DFT results

We ran r2SCAN+rVV10 on CsScS2 in R-3m and found that its formation energy is -2.08 eV/atom.

We ran DFT-PBEsol on Ge3N2O3 in Cmcm and found that its formation energy is -0.90 eV/atom.

When Ba2ZnAgN (barium zinc silver nitride) in P4/mmm is calculated with WC, the formation energy is -0.35 eV/atom.

When LiHfIrGe in F-43m is calculated with DFT-PBEsol, the formation energy is -0.75 eV/atom.

We ran DFT-PBEsol on CdHg3STe3 in Amm2 and found that its formation energy is -0.21 eV/atom.

We ran hybrid DFT (HSE06) on Ge3Bi2S6 in R3m (remark: doubtful: it includes the strain energy of another functional's geometry) and found that its formation energy is -0.17 eV/atom.

When K2AgOI in P4/mmm is calculated with SevenNet-l3i5 (machine-learned potential), the formation energy is -1.03 eV/atom.

When LiLa2AuO2S2 in P-4m2 is calculated with DFT (r2SCAN), the formation energy is -2.43 eV/atom.